Within MACE-MPA-0 (machine-learned potential), Sn2Pb3Se2Te3 in R3m, #160 (remark: without LO-TO splitting) is found to have a highest Γ-point phonon frequency of 152 cm-1.
Ca6TiS8 in Fm-3m, #225 was studied in PET-OMat-S (machine-learned potential) (remark: without LO-TO splitting), where its highest Γ-point phonon frequency equals 281 cm-1.
Within PBEsol, GePb4C in Cm, #8 (remark: without LO-TO splitting) is found to have a highest Γ-point phonon frequency of 598 cm-1.
BaIr2Ni in R3m, #160 was studied in PET-OMat-S (machine-learned potential) (remark: without LO-TO splitting), where its highest Γ-point phonon frequency equals 196 cm-1.